r2SCAN run on AlCr2VB4 in Pmmm, O_i×, 32-atom cell finished: electronic density of states near the Fermi level (within about 0.4 eV) = 0.335 states/eV per atom
HSE12 run on orthorhombic tungsten diphosphide, Mn_W, 1 in 12 finished: electronic density of states near the Fermi level (within about 0.4 eV) = 0.107 states/eV per atom, spin polarization ratio near the Fermi energy = -14.04 %, total magnetic moment per cell = 1.169 μB, largest on-site spin moment = 2.365 μB
r2SCAN+rVV10 run on IrSr3LiO6 in R-3c, Co_Ir, 1 in 4 (remark: doubtful: the run may have ended in a false, metastable or unconverged electronic or spin state) finished: electronic density of states near the Fermi level (within about 0.4 eV) = 0.283 states/eV per atom, spin polarization ratio near the Fermi energy = -94.00 %, largest on-site spin moment = 1.165 μB
r2SCAN+rVV10 run on YTi2Co2 in I4/mmm, Ni substituting for Co, 1 in 10 finished: electronic density of states near the Fermi level (within about 0.4 eV) = 0.751 states/eV per atom
r2SCAN run on B11 AuTi, Ni_Ti, 1 in 16 finished: electronic density of states near the Fermi level (within about 0.4 eV) = 0.652 states/eV per atom
HSE06 run on kotulskite (palladium monotelluride) in P63/mmc, Cl_Te, 1 in 24 (remark: doubtful) finished: electronic density of states near the Fermi level (within about 0.4 eV) = 0.352 states/eV per atom
mBEEF run on RhFe4Cr in F-43m finished: electronic density of states near the Fermi level (within about 0.4 eV) = 0.979 states/eV per atom, spin polarization ratio near the Fermi energy = 24.90 %, largest on-site spin moment = 3.335 μB
r2SCAN+SOC run on Ba2Al3 in P-1, neutral Al vacancy (site 1 of 2), 30-atom cell finished: electronic density of states near the Fermi level (within about 0.4 eV) = 0.561 states/eV per atom
LDA run on Cu7Ge in Fm-3m, V_Ge×, 32-atom cell finished: electronic density of states near the Fermi level (within about 0.4 eV) = 0.321 states/eV per atom
PBEsol run on SnGa3Pt4Ba2 in P-4m2, He_i×, 30-atom cell finished: electronic density of states near the Fermi level (within about 0.4 eV) = 0.475 states/eV per atom
r2SCAN+rVV10 run on CuNiSr2 in R3m finished: electronic density of states near the Fermi level (within about 0.4 eV) = 0.663 states/eV per atom
r2SCAN+rVV10 run on α′-Ag3In in Pm-3m, Ni substituting for Ag, 1 in 24 (remark: doubtful) finished: electronic density of states near the Fermi level (within about 0.4 eV) = 0.325 states/eV per atom
r2SCAN+rVV10 run on Co2Ru4NbTa in Pmm2, Zr_Ta, 1 in 4 finished: electronic density of states near the Fermi level (within about 0.4 eV) = 1.063 states/eV per atom
r2SCAN run on Rh2CaGe2 in I4/mmm, V_Ca×, 25-atom cell finished: electronic density of states near the Fermi level (within about 0.4 eV) = 0.338 states/eV per atom
v2-sregTM run on BiMg15 in P-6m2, Mn_Mg (site 2 of 5), 1 in 30 finished: electronic density of states near the Fermi level (within about 0.4 eV) = 0.454 states/eV per atom, spin polarization ratio near the Fermi energy = -6.99 %, total magnetic moment per cell = 3.605 μB, largest on-site spin moment = 3.852 μB
LDA run on B3N2As in P3m1, Ge_As (site 2 of 2), 1 in 8 finished: electronic density of states near the Fermi level (within about 0.4 eV) = 0.081 states/eV per atom
vdW-DF3-opt1 run on Au3AgMg6Ba in Amm2 finished: electronic density of states near the Fermi level (within about 0.4 eV) = 0.498 states/eV per atom
HSE06 run on CuTe2Se2 in P-1, V_Te×, 30-atom cell finished: electronic density of states near the Fermi level (within about 0.4 eV) = 0.302 states/eV per atom
HSE06 run on Ca2Pt7GaP3 in I-4m2, neutral Ga-on-Pt antisite (site 1 of 4), 26-atom cell finished: electronic density of states near the Fermi level (within about 0.4 eV) = 0.282 states/eV per atom
r2SCAN run on In5FeY in Pmmm, Zr_Y, 1 in 4 finished: electronic density of states near the Fermi level (within about 0.4 eV) = 0.385 states/eV per atom, total magnetic moment per cell = 0.001 μB, largest on-site spin moment = 2.580 μB
PBEsol run on Mg9InGa2 in P4/mmm finished: electronic density of states near the Fermi level (within about 0.4 eV) = 0.395 states/eV per atom
r2SCAN run on ZnIr3Y2 in R-3m, O_i×, 24-atom cell finished: electronic density of states near the Fermi level (within about 0.4 eV) = 0.605 states/eV per atom
rMS-RPBEl run on PdPtFe2Si2 in P4mm, Zn_Fe, 1 in 8 finished: electronic density of states near the Fermi level (within about 0.4 eV) = 0.485 states/eV per atom, spin polarization ratio near the Fermi energy = -52.31 %, total magnetic moment per cell = 11.86 μB, largest on-site spin moment = 2.419 μB
HSE06 run on HfPd3Te7Se in P3m1, S substituting for Te (site 2 of 7), 1 in 21 finished: electronic density of states near the Fermi level (within about 0.4 eV) = 0.334 states/eV per atom